DFT results

TlF-I [P4/nmm], sheet, 2 layers by rev-vdW-DF2 -> electron affinity 2.59 eV
baddeleyite (zirconium(IV) oxide), Nb replacing Zr, substitution level 1/8 by PBEsol -> total magnetization of the cell 0.999 μB, largest local spin magnetic moment μ_spin 0.589 μB